Simulation summary

formula & case & theory & remark & ΔH(298 K) relative to separated reactants [kJ/mol] \\
\hline
pre-reactive complex for the protonolysis reaction ZrF4 + CH3OH → Zr(CH3O)F3 + HF in the gas phase & singlet & ωB97M-V//ωB97X-D3(BJ) & not checked against measurements & -82.1 \\